{"compound": "LaCrSbO6", "space_group": "Cc", "method": "r2SCAN+U and HSE06", "remark": "signs depend on the cell's orientation", "piezoelectric constant e31 [C/m²]": -0.06, "piezoelectric constant e32 [C/m²]": 0.04, "piezoelectric constant e33 [C/m²]": -0.03, "piezoelectric constant e35 [C/m²]": -0.28}
{"compound": "SiAsS", "space_group": "P-1, triclinic", "method": "r2SCAN and r2SCAN+rVV10", "ε∞": 6.69, "ionic dielectric constant": 1.44, "refraction index": 2.59, "refractive index anisotropy (Δn)": 0.602, "sub-bandgap reflectance": 0.196, "electronic polarizability [Å³ per formula unit]": 10.9}
{"compound": "monoclinic SiP2O7", "space_group": "P21/c", "method": "r2SCAN", "Fröhlich α (electrons)": 1.80, "binding energy of the electron polaron [meV]": 201, "electron effective mass including polaronic renormalisation [m0]": 0.75, "average LO phonon energy [meV]": 108}
{"compound": "La2PtO4", "space_group": "Cmce", "system": "electrons", "method": "HSE06+SOC", "absolute Seebeck coefficient S(T = 600 K) at doping level N = 1e+18 cm⁻³ [μV K⁻¹]": -627, "absolute Seebeck coefficient S(T = 600 K) at doping level N = 1e+19 cm⁻³ [μV K⁻¹]": -428, "absolute Seebeck coefficient S(T = 600 K) at doping level N = 1e+20 cm⁻³ [μV K⁻¹]": -230, "absolute Seebeck coefficient S(T = 600 K) at doping level N = 1e+21 cm⁻³ [μV K⁻¹]": -54}
{"compound": "wurtzite CuH", "system": "hole carriers", "method": "r2SCAN+SOC", "remark": "The undoped crystal's own electrons and holes change the coefficient by 10 μV/K or more up to 10¹⁸ per cm³ at 600 K and up to 10¹⁹ at 900 K, and the second set's often at heavier doping and lower temperature too. Those values hang on the gap, and on giving electrons and holes the same relaxation time. r2SCAN usually makes a gap too narrow. HSE06 gives these bands a gap of 1.46 eV", "peak τ-scaled power factor σS²/τ at 300 K under the constraint abs(S) ≥ 100 μV K⁻¹ [×10¹⁰ W/(m K² s)]": 20}
{"compound": "ZrCu₂Ba₂Se₅", "space_group": "C2/m, monoclinic", "system": "at 300 K", "method": "r2SCAN+rVV10", "median mean free path Λ of thermal energy carriers [nm]": 16, "v_median of heat-carrying phonons [km/s]": 1.9, "median phonon scattering time for heat-carrying modes [ps]": 7.6}
{"compound": "Ga₂AuCuO₄", "space_group": "P-6m2, hexagonal", "method": "r2SCAN", "elastic stiffness constant C11 [GPa]": 265, "elastic stiffness constant C12 [GPa]": 100, "elastic stiffness constant C13 [GPa]": 109, "elastic stiffness constant C33 [GPa]": 489, "elastic stiffness constant C44 [GPa]": 29.9}
{"compound": "Na₂CaVO₉P₂", "space_group": "Pnma, orthorhombic", "method": "r2SCAN+U", "lattice vibrational free energy at 50 K [meV per atom]": 83, "lattice vibrational free energy at 100 K [meV per atom]": 82, "lattice vibrational free energy at 200 K [meV per atom]": 74, "lattice vibrational free energy at 298 K [meV per atom]": 60, "lattice vibrational free energy at 600 K [meV per atom]": -18, "lattice vibrational free energy at 1000 K [meV per atom]": -174}
{"compound": "Ba₅Sb₂O₂", "space_group": "P4/mmm, tetragonal", "system": "hole carriers", "method": "r2SCAN+SOC", "remark": "The undoped crystal's own electrons and holes change the coefficient by 10 μV/K or more up to 10¹⁸ per cm³ at 600 K and up to 10¹⁹ at 900 K, and the second set's often at heavier doping and lower temperature too. Those values hang on the gap, and on giving electrons and holes the same relaxation time. r2SCAN usually makes a gap too narrow. HSE06 gives these bands a gap of 0.68 eV", "peak τ-scaled power factor σS²/τ at 300 K [×10¹⁰ W/(m K² s)]": 3.0, "peak τ-scaled power factor σS²/τ at 600 K [×10¹⁰ W/(m K² s)]": 9.5, "peak τ-scaled power factor σS²/τ at 900 K [×10¹⁰ W/(m K² s)]": 17}
{"compound": "post-perovskite CoNaF₃", "method": "r2SCAN+U", "cV(298 K) [J/g·K]": 0.786}
{"compound": "MnMg₃N₄", "space_group": "Pmn2₁, orthorhombic", "system": "at 300 K", "method": "r2SCAN", "phonon frequency below which 50% of the heat is carried [1/cm]": 96, "phonon frequency below which 90% of the heat is carried [1/cm]": 218}
{"compound": "La2C3", "space_group": "I-43d", "method": "r2SCAN", "minimum C–C interatomic distance [angstrom]": 1.32, "closest La–C contact distance [angstrom]": 2.71}
{"compound": "AgInO(SeO4)", "space_group": "C2/c", "method": "r2SCAN", "remark": "has imaginary modes; without LO-TO splitting", "highest-frequency Γ mode without LO–TO splitting [1/cm]": 863}
{"compound": "BiCuS", "space_group": "P1", "method": "r2SCAN+SOC", "remark": "The undoped crystal's own electrons and holes change the coefficient by 10 μV/K or more up to 10²¹ per cm³ at 300 K, up to 10²¹ at 600 K and up to 10²¹ at 900 K, and the second set's often at heavier doping and lower temperature too. Those values, of which some even have their sign reversed, hang on the overlap, and on giving electrons and holes the same relaxation time. r2SCAN can close a real gap. HSE06 gives these bands no gap", "carrier concentration n = p in the undoped material at 300 K [per cm³]": 3.9e+20, "carrier concentration n = p in the undoped material at 600 K [per cm³]": 4.6e+20, "carrier concentration n = p in the undoped material at 900 K [per cm³]": 5.7e+20}
{"compound": "stillwellite-type BaBPO₅", "system": "at 600 K", "method": "r2SCAN", "median speed of heat-carrying phonons along the lowest-κ direction [km/s]": 2.0, "median phonon lifetime (heat-carrying modes, minimum-κ direction) [ps]": 4.0}
{"compound": "Ga₉Tl₃O₂S₁₃", "space_group": "P-6, hexagonal", "method": "r2SCAN", "rms thermal displacement of Tl atoms parallel to c at 298 K [angstrom]": 0.205, "rms displacement of Tl perpendicular to c at 298 K [angstrom]": 0.264, "rms thermal displacement of Ga atoms parallel to c at 298 K [angstrom]": 0.101, "rms displacement of Ga perpendicular to c at 298 K [angstrom]": 0.104, "rms thermal displacement of O atoms parallel to c at 298 K [angstrom]": 0.132, "rms displacement of O perpendicular to c at 298 K [angstrom]": 0.097}